Computed values

a free-standing (110) film of 2 cation layers cut from tetragonal (P42/nmc) HfO2, indexed on a 3.6 × 3.6 × 5.2 Å cell, in-plane lattice relaxed, with areas as cut, bare, held to its symmetry | HSE06 on r2SCAN+rVV10 geometries (remark: not checked against measurements) | energy of the parent bulk crystal relative to the bulk monoclinic (P21/c) phase 154.7 meV per cation